| Crystal | Symmetry | System | Method | Result |
|---|---|---|---|---|
| hexagonal CaGa2GeTe(11-20) surface | P63mc, no. 186 | 6.4 Å thick film | PBE | calculated energy band gap 0.00 eV |
| monoclinic MoP2(100) surface | C2/m, no. 12 | 7.4 Å thick film | PBE | electron work function 4.67 eV |